1. Y2W3Si4 (P21/c): r2SCAN plasma frequency 1.95 eV, rms Fermi velocity 3.20 ×10⁵ m/s, resistivity times mean free path 44.8 ×10⁻¹⁶ Ω m², lowest plasma frequency 1.58 eV, highest plasma frequency 2.17 eV, resistivity times mean free path along best axis 37.4 ×10⁻¹⁶ Ω m²
2. YPd2Pt3 (#191): r2SCAN (remark: metallic, and in good metals electrons carry most of the heat) bulk over shear modulus 2.58, longitudinal sound speed 4.53 km/s, transverse sound speed 2.29 km/s, mean sound speed 2.57 km/s, Debye temperature 292 K, minimum lattice thermal conductivity 0.74 W/(m K)
3. δ2-MoN: r2SCAN resistivity times mean free path along worst axis 8.38 ×10⁻¹⁶ Ω m²
4. Ag2NiPdO4 (P2/m): HSE06 calculated band gap 0.74 eV